| compound | method | remark | ΔrH(298 K) [kJ mol⁻¹] |
|---|---|---|---|
| gas-phase reaction Ti(NMe2)3(O2CH) → TiH(NMe2)3 + CO2 | ωB97M(2)//PBE0-D3(BJ) | not checked against measurements | 161.0 |